{"formula": "SiO₂ on (001)-oriented Si (structure model 4)", "case": "Si dangling bond (backed by three Si, a centre of the Pb family) near the interface, 1.3 Å into the Si from interface 1, total charge 0, reaction: Si• + H2 → Si-H + H", "xc": "HISS", "remark": "one path at one site in one model; the released atom ends up bonded, not free; the same calculation in HSE06 missed its lab check", "initial-state energy relative to the isolated neutral dangling bond and gas-phase H₂ [eV]": 0.41, "saddle-point energy relative to the neutral dangling bond and H₂ at infinite separation [eV]": 1.16, "FS energy referenced to the separated reactants, neutral dangling bond and gas-phase H₂ [eV]": 0.65, "reaction energy referenced to isolated reactants, with the products fully separated [eV]": 1.04}
{"formula": "C dangling bond (backed by three Si, a C adatom over a second-layer C) near the interface of nitrided SiO2 on the polar faces of 4H-SiC", "case": "0.5 Å into the amorphous SiO2 from interface 1, the Si face, (0001), of 4H-SiC against nitrided SiO2, total charge 0, reaction: C• + H2 → C-H + H", "xc": "r2SCAN+rVV10", "remark": "one path at one site in one model; the same calculation in HSE06 missed its lab check", "initial-state energy relative to the isolated neutral dangling bond and gas-phase H₂ [eV]": -0.10, "saddle-point energy relative to the neutral dangling bond and H₂ at infinite separation [eV]": 0.24, "FS energy referenced to the separated reactants, neutral dangling bond and gas-phase H₂ [eV]": -0.07, "reaction energy referenced to isolated reactants, with the products fully separated [eV]": 0.08}